Calculations on a Hf atom occupying a Zr lattice site (Hf_Zr) in ZrTiN (Pmmn, orthorhombic) (25% Hf) with v2-sregTM yield a density of states within about 0.4 eV of the Fermi energy of 0.681 states/eV per atom.

Calculations on Hf2ZrS4Se2 (Cm, monoclinic) with DFT-PBEsol (remark: doubtful: it includes the strain energy of another functional's geometry) yield an enthalpy of formation of -1.51 eV/atom.

Calculations on AgGa2Al5 (C2/m, monoclinic) with MS0 yield a density of states within about 0.4 eV of the Fermi energy of 0.349 states/eV per atom.

Calculations on a neutral Ca-site vacancy (V_Ca) (next to 7 Au, 1 Ca and 6 Sn) in Ca2Au3Sn2 (C2/m, monoclinic) (42-atom cell, from the pure elements) with DFT-HSE06 (remark: doubtful: it includes the strain energy of another functional's geometry) yield an E_form of 2.55 eV.

Calculations on AgCuSn (F-43m, cubic) with optB86b-vdW yield a density of states within about 0.2 eV of the Fermi energy of 0.359 states/eV per atom and a mean carrier speed at the Fermi energy of 11.53 10⁵ m/s.

Calculations on the (110) surface of RuCoCuAl (F-43m) (6.1 Å film) with HISS (remark: doubtful: the cell's symmetry or starting geometry may have kept it from a lower structure) yield a magnetic moment per atom of 0.68 μ_B/atom.

Calculations on the (110) surface of Li2BrI (I-42d) (10.7 Å film) with DFT-r2SCAN yield a calculated E_gap of 5.21 eV.

With DFT-r2SCAN, we obtain for AlSc2GaN4 (P2/m, monoclinic) an average volume per atom of 10.1 Å³ per atom.

With BEEF-vdW, we obtain for a (100)-oriented surface of SrCaTi2O6 (I-42m, tetragonal) (10.8 Å film) (remark: doubtful: it includes the strain energy of another functional's geometry) a γ_surf of 0.90 J/m^2.

Calculations on the (10-10) surface of Y3Pd2Ga3Ge (P-62m) (19.1 Å film) with DFT (LDA) (remark: doubtful: it includes the strain energy of another functional's geometry) yield a γ_surf of 1.65 J/m^2.

With PET-OMAD-S (machine-learned potential), we obtain for Pb3Sn2S4Se (I4mm, tetragonal) an average volume per atom of 25.4 Å³ per atom.

Calculations on a neutral Ga interstitial (Ga_i) in Pt2GaSi (P2_1/m, monoclinic) (32-atom cell) with AM05 yield a density of states within about 0.4 eV of the Fermi energy of 0.222 states/eV per atom.

Calculations on a Ni atom occupying an Ag lattice site (Ni_Ag) in AgCu2PS4 (Pmn2_1, orthorhombic) (1 in 4) with r2SCAN+rVV10 (remark: doubtful: it includes the strain energy of another functional's geometry) yield a substitution energy of 0.18 eV.

Calculations on a Bi atom occupying a Si lattice site (Bi_Si) in orthorhombic Ba2SiO4 (Pnma, orthorhombic) (1 in 4) with vdW-DF-cx (remark: doubtful: it includes the strain energy of another functional's geometry) yield a substitution energy of 8.55 eV.

With PBEsol+D3, we obtain for a neutral Ga antisite on the Al site (Ga_Al) (9-fold site) in Ca2GaAl2 (C2/m, monoclinic) (30-atom cell) a density of states within about 0.4 eV of the Fermi energy of 0.478 states/eV per atom.

With DFT-r2SCAN, we obtain for the (001) surface of Ta2Cr (I4/mmm) (19.3 Å film) a γ_surf of 2.65 J/m^2.

Calculations on a neutral Au-on-Sn antisite (4-fold site) in Pd6AuSn12 (R-3) (38-atom cell) with DFT-r2SCAN yield an avg. 1NN radial relaxation around the defect (+ outward, − inward) of 0.107 angstrom and a maximum change in position of a host atom of 0.308 angstrom.

Calculations on a (100)-oriented surface of Zr2NiCu (P2_1/m, monoclinic) (9.9 Å film) with DFT-r2SCAN yield an average nearest-neighbor distance of 2.558 angstrom, a slab thickness between the outermost nuclei of 8.014 angstrom and a minimum atomic pair distance r_min of 2.482 angstrom.

Calculations on a Sn atom occupying a Zn lattice site (Sn_Zn) (5-fold site) in Sr2PdZn3Ga4 (C222, orthorhombic) (1 in 9) with PET-OMAD-S (machine-learned potential) yield a substitution energy of -0.06 eV.

Calculations on a neutral Ni vacancy in Fe5Pt2Ni (Pbam) (32-atom cell, from the pure elements) with DFT-HSE06 (remark: doubtful: it includes the strain energy of another functional's geometry) yield an E_form of 1.81 eV.

Calculations on a (101) thin film of Mg2HfZn3 (about 12 Å thick ({310} on the underlying cubic axes)) with DFT-PBEsol yield a work function of 4.04 eV.

With DFT-r2SCAN, we obtain for a Ta atom occupying a Mo lattice site (Ta_Mo) in MoPd6Al (P4/mmm, tetragonal) (1 in 4) a unit-cell edge length a of 3.895 angstrom, a unit-cell edge length c of 7.786 angstrom, a mean dopant–neighbour distance over the 12 closest atoms of 2.748 angstrom and a change in average atomic volume of 0.305 %.

Calculations on LaY2In3 (P4/mmm, tetragonal) with BEEF-vdW yield a density of states within about 0.4 eV of the Fermi energy of 0.682 states/eV per atom.

With PBEsol+DMFT, we obtain for a Hg atom occupying a Ga lattice site (Hg_Ga) in Fe5Ga2Si (I4/mmm, tetragonal) (12.5% Hg) a max. long-lived d moment (PM state) of 2.127 μB and a largest instantaneous d-shell magnetic moment of 2.465 μB.

Calculations on the (100) surface of MoFePtNi (I-4m2) (7.2 Å film) with PBEsol+DMFT yield a calculated E_gap of 0.00 eV.

Calculations on a Cd atom occupying an Al lattice site (Cd_Al) in Sc2Co3Al (R-3m, rhombohedral) (1 in 4) with DFT-HSE06 (remark: doubtful: it includes the strain energy of another functional's geometry) yield a substitution energy of -7.92 eV.

With optB88-vdW, we obtain for a Bi atom occupying a Sn lattice site (Bi_Sn) (site 2 of 4) in Sn2S3Te (Pm, monoclinic) (1 in 8) (remark: doubtful: it includes the strain energy of another functional's geometry) a substitution energy of 0.45 eV.

Calculations on a neutral Ni-site vacancy (V_Ni) in MgNi2In (P4/mmm, tetragonal) (32-atom cell, from the pure elements) with MACE-MPA-0 (machine-learned potential) yield an E_form of 0.24 eV.

Calculations on the (010) surface of MgCuInTe3 (Cm) (8.9 Å film) with MS0 yield a calculated E_g^dir of 1.433 eV.

With DFT-r2SCAN, we obtain for a (110)-oriented surface of Sc2RhZn (Fm-3m, cubic) (6.9 Å film) a γ_surf of 1.41 J/m^2.

Calculations on HfZrO4 (P4/nbm, tetragonal) with DFT-r2SCAN yield an enthalpy of formation of -3.73 eV/atom.

With BLYP+D3, we obtain for a Bi atom occupying a Te lattice site (Bi_Te) (site 3 of 6) in MgCd2Te3 (P3m1, trigonal) (1 in 18) (remark: doubtful: the moment doesn't fit the electron count, so bands are partly filled on this k-mesh) a total spin moment per cell of 0.511 μB and a largest local spin magnetic moment μ_spin of 0.187 μB.